formula & symmetry & system & method & Δz of surface Zn (positive away from the slab center) [Å] \\
\hline
Sc$_4$NiPt$_2$Zn (0001) & R$\bar{3}$m & outermost layer half a layer of Zn, subsurface Sc & r2SCAN & -0.19 \\